Simulation summary

With GGA-PBEsol, we obtain for the (001) surface of HfTi5Ga6 [Immm] (6.0 Å film) a surface formation energy of 1.74 J m-2.

Calculations on a neutral Sn vacancy in PbSnS2 [R-3m] (32-atom cell, from the pure elements) with r2SCAN+rVV10 yield an E_f of 0.81 eV.

With vdW-DF3-opt2, we obtain for an iodine atom occupying a selenium lattice site (I_Se) (next to 1 Cd, 2 Pb and 3 Sn) in PbCdSn₂Se₄ [P2/m] (1 in 16) (remark: doubtful: it includes the strain energy of another functional's geometry) a substitutional energy of 0.43 eV.

Calculations on V₃WB₈ [P6/mmm] with DFT-LDA (remark: doubtful: it includes the strain energy of another functional's geometry) yield an enthalpy of mixing ΔH_mix from the P6/mmm end members VB₂ and WB₂ of -10.21 meV atom⁻¹.